Within DFT (r2SCAN), Mn substituting for Fe in γ-NaFeO2 (1/8 substitution) is found to have a calculated widest gap near the Fermi level of 0.937 eV and a calculated gap between filled and empty levels of 0.860 eV. W2SSe3 (P3m1, trigonal) was studied in mBJ, where its calculated widest gap near the Fermi level equals 1.087 eV and its calculated gap between filled and empty levels equals 1.087 eV. theta-Al2O3 was studied in DFT (LDA), where its calculated widest gap near the Fermi level equals 4.774 eV and its calculated gap between filled and empty levels equals 4.774 eV. Experimentally, it has a band gap of 7.4 eV (θ). Within hybrid DFT (HSE06), CsRbIn2Te4 (C2, monoclinic) is found to have a calculated widest gap near the Fermi level of 2.236 eV and a calculated gap between filled and empty levels of 2.236 eV.